Calculations on MoOCl4* on CH3-precovered Mo(110), 7.1 CH3 nm⁻² (A = 1.12 nm²) with optB88-vdW//rev-vdW-DF2 (remark: the same calculation in rev-vdW-DF2 missed its lab check on clean surfaces; the layer rearranges into a higher form than its reference, and a lower one may exist; an adsorbed state may be short-lived; it may split as it lands) yield a change in E_ads with respect to the pristine surface (positive = less strongly bound) of 3.01 eV.